Computed values

- a shorted capacitor of polar (Pca21) Hf0.5Zr0.5O2 (001) between O-ended IrO2(100) electrodes, 8 cation planes thick, ordered alloy, rutile IrO2 strained to fit the film, abrupt single-domain model, polarization counted from cubic fluorite, with 1 O removed for each outermost cation at its top interface, polarized toward the top interface: r²SCAN+rVV10 (remark: not checked against measurements; some inner layers became tetragonal or distorted; an electrode reconstructed) Pz(mid-film structure) − Pz(cubic fluorite) at zero field 27.5 μC/cm2, D-field in the middle of the film 22.4 μC/cm2, relative change in out-of-plane lattice spacing from bulk to film center at the same in-plane lattice 0.6 %
- short-circuited W(110)/HfO₂(001)/W(110) capacitor with a polar Pca2_1 film, 8 cation planes thick, bcc W strained to fit the film, abrupt single-domain model, polarization counted from cubic fluorite, with 1/2 H added for each outermost cation at its top interface, polarized toward the top interface: r²SCAN+rVV10 (remark: not checked against measurements) Pz(mid-film structure) − Pz(cubic fluorite) at zero field 57.2 μC/cm2, D-field in the middle of the film 58.0 μC/cm2, relative change in out-of-plane lattice spacing from bulk to film center at the same in-plane lattice -0.2 %, average out-of-plane polar cation–anion displacement in the bulk 0.29 angstrom